Simulation summary

Compound; Symmetry; Case; Theory; Result
Ge3Si; P21/m; Sb substituting for Ge (site 4 of 6), 1 in 24; DFT-PBEsol; substitutional energy 0.76 eV
ThNiAl; P-62m; -; rVV10; N(E) within ~0.2 eV of EF 0.500 states/eV per atom